First-principles data

When Ti2AlC on Ge(001) is calculated with DFT (r2SCAN), the interface energy is 0.02 J/m².
When NiS (101̄1) [R3m]/MgAl₂O₄ (111) [Fd3̄m] is calculated with r2SCAN+rVV10, the shortest distance across is 1.99 Å and the interface dipole is 2.76 eV.
We ran dielectric-dependent PBE0 on a-Al₂O₃ on top of InAlAs₂ (remark: a learned potential made the glass; this method failed its lab check) and found that its calculated insulator gap is 7.250 eV.
We ran r2SCAN+rVV10 with HSE06 band edges on Zn₂PN₃ (100) [Cmc2₁]/HfO₂ (110) [Fm3̄m] and found that its valence offset (film less substrate) is 1.44 eV and its conduction offset (film less substrate) is 0.22 eV.